First-principles data

formula	space group	case	theory	remark	result
Sr3Ru2O5Br2	I4/mmm, #139	-	PBEsol	-	calculated band-gap energy 0.00 eV
Li2Ag4ZnPb	R-3m, #166	-1.2% (0001) biaxial strain	PBE	-	unit-cell parameter a 4.569 Å; unit cell dimension c 23.50 Å; density 8.419 g/cc; average nearest-neighbor distance 2.728 Å; d_min(Zn–first shell) 2.641 Å; maximum first-shell Zn–neighbour separation r_max 2.760 Å
ZrSeTe	P-6m2, #187	-	PBE	doubtful	near-Fermi-level density of states (DOS, window half-width ≈ 0.2 eV) 0.406 states/eV per atom
CuTe	-	two-dimensional crystal	PBEsol	-	lowest Γ-point phonon frequency excluding acoustic modes (imaginary reported as negative) 61.70 cm⁻¹